DFT results

[DFT (r2SCAN)] CaNiIrGa2 [I-4m2, No. 119]: width of the hyperbolic region = 0.00 eV, average imaginary part of the interband relative permittivity (800–2500 nm) = 29
[DFT (r2SCAN)] PdPt2Cu6 [R-3m, No. 166]: width of the hyperbolic region = 0.00 eV, average imaginary part of the interband relative permittivity (800–2500 nm) = 38
[DFT (r2SCAN)] CaPtSb [P-6m2, No. 187]: width of the hyperbolic region = 0.02 eV, average imaginary part of the interband relative permittivity (800–2500 nm) = 9.7
[DFT (r2SCAN)] Zr8Al2C3N3 [P-3m1, No. 164]: width of the hyperbolic region = 0.00 eV, average imaginary part of the interband relative permittivity (800–2500 nm) = 34